DFT results

Crystal, Symmetry, Functional, Result
Sr4Cu3Al, Pmm2, DFT-r2SCAN, 3d-projected electron count per Cu site in the occupied bands 9.9; DOS-weighted average of E − EF over occupied Cu 3d states -2.94 eV; 3p-projected electron count per Al site in the occupied bands 3.1; DOS-weighted average of E − EF over occupied Al 3p states -1.55 eV
C₂₆H₂₀CoN₁₀S₂, C2/m, r2SCAN+rVV10, 3d-projected electron count per Co site in the occupied bands 7.2; occupied Co 3d band center relative to the valence band maximum -1.87 eV; 2p-projected electron count per C site in the occupied bands 2.6; occupied C 2p band center relative to the valence band maximum -6.01 eV; 2p-projected electron count per N site in the occupied bands 3.3; occupied N 2p band center relative to the valence band maximum -5.61 eV